Calculated properties

[r²SCAN+rVV10] Nb3Se (space group Pm-3n): formation energy per atom = -0.22 eV/atom
[LDA] MoPt3 (space group Pm-3m), +1.5% biaxial strain in the (001) plane, other dimensions held: electronic DOS in a window of about ±0.2 eV centered on the Fermi energy = 1.606 states/eV per atom, maximum local spin moment = 0.000 μB